Calculated properties

tetragonal Co2AgAl3 (110) surface (P4/mmm, tetragonal), 10.0-Å-thick slab / DFT-PBEsol / density of states within about 0.2 eV of the Fermi level: 0.530 states/eV per atom
monoclinic Ti3VC2N2 (Cm, monoclinic) / HISS / density of states within about 0.2 eV of the Fermi level: 0.271 states/eV per atom
ZrS, (100) film, approximately 9 Å thick, with Se on the outermost S sites / TM / density of states within about 0.2 eV of the Fermi level: 0.722 states/eV per atom
tetragonal CaRh2GaSi (100) surface (I4mm, tetragonal), 4.1-Å-thick slab / DFT-PBEsol / density of states within about 0.2 eV of the Fermi level: 0.744 states/eV per atom
bct Sn (101) surface (I4/mmm, tetragonal), 7.7-Å-thick slab / MVS (remark: doubtful) / density of states within about 0.2 eV of the Fermi level: 0.389 states/eV per atom
tetragonal Ru2NiCuAl4 (100) surface (I4mm, tetragonal), 8.0-Å-thick slab / DFT-r2SCAN / density of states within about 0.2 eV of the Fermi level: 0.505 states/eV per atom
La2Ru2Ga2C, (100) film, film thickness ~13 Å, plane indexed on the ordered lattice, In replacing the outermost Ga atoms / WC / density of states within about 0.2 eV of the Fermi level: 0.631 states/eV per atom
tetragonal Pd6CuAs (100) surface (I4/mmm, tetragonal), 6.1-Å-thick slab / DFT-HSE06 / density of states within about 0.2 eV of the Fermi level: 0.525 states/eV per atom
tetragonal NbV4Mn5 (P4/mmm, tetragonal) / vdW-DF3-opt2 / density of states within about 0.2 eV of the Fermi level: 0.398 states/eV per atom
ScRuIn (P-62m) / DFT-r2SCAN / density of states within about 0.2 eV of the Fermi level: 0.774 states/eV per atom
IrRh3 (Pm-3m), (111) surface, 4.4 Å film / DFT-HSE06 / density of states within about 0.2 eV of the Fermi level: 1.032 states/eV per atom
trigonal Pt2Au (P-3m1, trigonal) / DFT-PBEsol / density of states within about 0.2 eV of the Fermi level: 1.177 states/eV per atom / mean Fermi velocity: 4.183 10⁵ m/s
monoclinic AuSn3Sb (001) surface (P21/c, monoclinic), 17.8-Å-thick slab / BEEF-vdW (remark: doubtful) / density of states within about 0.2 eV of the Fermi level: 0.460 states/eV per atom
Ca4Pt3 (R-3m), (10-11) surface, 8.3 Å film / MS-B86bl / density of states within about 0.2 eV of the Fermi level: 0.526 states/eV per atom
tetragonal MnCo3Al2 (101) surface (P4/mmm, tetragonal), 5.4-Å-thick slab / DFT-r2SCAN / density of states within about 0.2 eV of the Fermi level: 0.404 states/eV per atom / spin polarisation near the Fermi level: -7.10 % / largest spin moment on one atom: 3.783 μB
TiSnTaS6 (Cm), sheet, 2 layers / r2SCAN+D3(BJ) / density of states within about 0.2 eV of the Fermi level: 0.285 states/eV per atom
trigonal HfNbCN (P3m1, trigonal) / DFT (LDA) / density of states within about 0.2 eV of the Fermi level: 0.312 states/eV per atom
Mg2ZnO3, (001) film, about 13 Å thick ({100} on the underlying cubic axes), with Cu for the outermost Zn / HLE17 / density of states within about 0.2 eV of the Fermi level: 0.383 states/eV per atom
monoclinic CaAuInGa (C2/m, monoclinic) / SOGGA / density of states within about 0.2 eV of the Fermi level: 0.318 states/eV per atom
tetragonal Ru2CoNi2Al5 (110) surface (P4mm, tetragonal), 6.2-Å-thick slab / DFT (LDA) / density of states within about 0.2 eV of the Fermi level: 0.595 states/eV per atom
MoAl, (100) film, approximately 8 Å thick, with Ti on the outermost Al sites / DFT-HSE06 / density of states within about 0.2 eV of the Fermi level: 0.570 states/eV per atom
ZnSnBi2 (I-42d), (110) surface, 6.9 Å film / DFT-PBEsol / density of states within about 0.2 eV of the Fermi level: 0.231 states/eV per atom
tetragonal Co4Pt5Zn (P4/mmm, tetragonal) / r2SCAN+rVV10 / density of states within about 0.2 eV of the Fermi level: 0.659 states/eV per atom / spin polarisation near the Fermi level: -57.85 % / largest spin moment on one atom: 2.199 μB
tetragonal ZrAg4 (110) surface (I4/m, tetragonal), 13.9-Å-thick slab / v2-sregTM / density of states within about 0.2 eV of the Fermi level: 0.435 states/eV per atom